LDA gives Co₂Si (Pnma) a magnetic moment of 0.11 μB per atom.

PBEsol gives CuGaF₄ (Cmmm) (on the lattice of CuInF4) a computed band gap of 0.00 eV.

PBE gives Mo3Cr3Pb2 (R32) (remark: doubtful: it includes the strain energy of another functional's geometry) a formation energy of 0.56 eV per atom.

PBE predicts that cubic BP has an electron effective mass of 0.31 electron masses. In the lab, it shows an electron mass of 0.67 m_e (zincblende, 300 K).

CHGNet 0.3.0 (machine-learned potential) predicts that FeGe₂ (Fmmm) (-1% biaxial strain in the (001) plane) has an energy relative to the unstrained cell of 0.931 meV/atom and a mean in-plane stress, positive in tension of -0.900 GPa.

PBEsol predicts that ZrN (Fm-3m) (on the lattice of TiN) has a density of states within about 0.2 eV of the Fermi level of 0.256 states/eV per atom, a mean Fermi velocity of 12.28 10⁵ m/s, a shear modulus (Hill average) of 267.9 GPa, a Young's modulus (Hill average) of 709.0 GPa, an elastic constant C11 of 1513 GPa and an elastic constant C12 of 247.2 GPa. In the lab, unstrained ZrN (cubic rocksalt, Fm-3m) shows a shear modulus of 157 GPa. In the lab, unstrained ZrN (fcc, Fm-3m) shows a Young's modulus of 510 GPa.

rev-vdW-DF2 gives Na₂BaMgPNO₈ (P3) (remark: doubtful) a hole mass (harmonic mean over directions) of 3.110 m_e.

PET-MAD-S 1.6 (machine-learned potential) predicts that BaAl₂ZrO₆ (P2₁/m) (at 6 GPa) has a volume of 13.0 Å³ per atom.

bond-order (force field) predicts that Cd₂SeTe (R3m) (+1.2% biaxial strain in the (0001) plane) has a volume of 31.1 Å³ per atom.

AM05 gives AuSbAsCl (R3m) a volume of 23.8 Å³ per atom.

revPBE gives AuAg₃In₂ (P-6m2) a density of states within about 0.2 eV of the Fermi level of 0.229 states/eV per atom.

SevenNet-0 (machine-learned potential) predicts that ScGaN₂ (R-3m) has a bulk modulus of 206 GPa.